formula  symmetry  method  result  experiment
Ni2FeTe2  #11  DFT-r2SCAN  electrons per atom (filled shells, Ni 3d) 8.9; band centre from the Fermi level (filled shells, Ni 3d) -1.93 eV; electrons per atom (filled shells, Fe 3d) 6.7; band centre from the Fermi level (filled shells, Fe 3d) -3.11 eV; electrons per atom (filled shells, Te 5s) 1.8; band centre from the Fermi level (filled shells, Te 5s) -12.43 eV  -
KLiPa2S5  #140  DFT-r2SCAN  site moments (Pa) 0.80 μB  -
CdSnO3  #62  DFT-r2SCAN  energy above hull 9 meV/atom; cohesive energy 4.21 eV/atom; density 7.65 g/cm³; formation energy with spin-orbit coupling -1.630 eV/atom  density = 7.615 g/cm³ (perovskite type, X-ray cell volume)
Y2Zn3Sn  Pmm2  DFT-r2SCAN  mean Bader charge (Y) 1.60 e; mean Bader charge (Zn) -0.70 e; mean Bader charge (Sn) -1.09 e  -